DFT results

r2SCAN predicts that YPd2Au3 in Imm2 has a bulk modulus of 140 GPa.

r2SCAN gives Ti₂MnPt₉ in P4/mmm a log moment slope with log volume of 0.30 and a hydrostatic bulk modulus of 245 GPa.

r2SCAN predicts that Sr2Ag3AuZn4 in P-4m2 has a mean Bader charge (Sr) of 1.43 e, a mean Bader charge (Ag) of -0.67 e, a mean Bader charge (Au) of -0.98 e and a mean Bader charge (Zn) of 0.03 e.

r2SCAN gives Y₁₁Ni₄Ge₆ in C2/m a states at the Fermi level per eV per atom of its element (Y 4d) of 0.58, a states at the Fermi level per eV per atom of its element (Ni 3d) of 0.66, a states at the Fermi level per eV per atom of its element (Ge 4s) of 0.009 and a states at the Fermi level per eV per atom of its element (Ge 4p) of 0.30.

r2SCAN predicts that La₄AgGeN in Cmcm (remark: metallic, and in good metals electrons carry most of the heat) has a bulk over shear modulus of 2.50, a longitudinal sound speed of 3.90 km/s, a transverse sound speed of 1.99 km/s, a mean sound speed of 2.23 km/s, a Debye temperature of 219 K and a minimum lattice thermal conductivity of 0.48 W/(m K).

r2SCAN predicts that LaAg₂F₁₁ in Ibam has an electron density of states mass of 10 m_e, an effective density of conduction states at 300 K of 8.4e+20 per cm³, a distance to the next conduction band of 0.00 eV, a hole mass of 5.5 m_e, a hole density of states mass of 8.1 m_e and an effective density of valence states at 300 K of 5.8e+20 per cm³.

r2SCAN+rVV10 predicts that KCuTcCl₆ in P3̄1c has an electron mass (in the ab plane) of 4.7 m_e.

r2SCAN+rVV10 gives NaPdH₂F₈ in P1̄ an electron density of states mass of 8.0 m_e, an effective density of conduction states at 300 K of 5.7e+20 per cm³, a distance to the next conduction band of its spin of 2.46 eV, a distance to the conduction bottom of the other spin of 2.32 eV, a hole mass of 6.0 m_e and a hole density of states mass of 9.4 m_e.

HSE06 predicts that NiPtO₂ in R3̄m has a sizes of the largest moments within atomic spheres (Ni) of 1.41 μB and a sizes of the largest moments within atomic spheres (Pt) of 0.14 μB.

r2SCAN gives MgCr3Pd12 in P4/mmm a states at the Fermi level per eV per atom of its element (Cr 3d) of 1.58 and a states at the Fermi level per eV per atom of its element (Pd 4d) of 1.10.

r2SCAN predicts that ScPtCu₂ in Pmmn (remark: metallic, and in good metals electrons carry most of the heat) has an electronic thermal conductivity by Wiedemann Franz at 300 K of 45 W/(m K), a bulk over shear modulus of 3.27, a longitudinal sound speed of 4.38 km/s, a transverse sound speed of 2.04 km/s, a mean sound speed of 2.30 km/s, a Debye temperature of 280 K and a minimum lattice thermal conductivity of 0.79 W/(m K).

r2SCAN gives Y₂Ir₃Ga₉ in Cmcm a plasma frequency of 3.54 eV, a rms Fermi velocity of 5.68 ×10⁵ m/s, a resistivity times mean free path of 23.6 ×10⁻¹⁶ Ω m², a lowest plasma frequency of 2.75 eV, a highest plasma frequency of 3.88 eV and a resistivity times mean free path along best axis of 19.4 ×10⁻¹⁶ Ω m².